## cubic Cr-Ga compound Cr3Ga in No. 223
vdW-DF2 results
theoretical E_gap: 0.00 eV